Computed values

Formula	Space group	System	Method	Remark	Softest optical mode frequency at q = 0 (negative if unstable) [1/cm]
AuRh	P-6m2	-	MACE-MPA-0 (machine-learned potential)	-	63.57
Sn2Ge3SSe4	R3m	-	r²SCAN	doubtful: it relaxed to a cell whose proportions differ from the given one's by over 8%	33.66
CdO	I4/m	-	HSE06	-	41.63
TaAu	Cmcm	lattice fixed to that of TaPt	PBEsol	-	68.69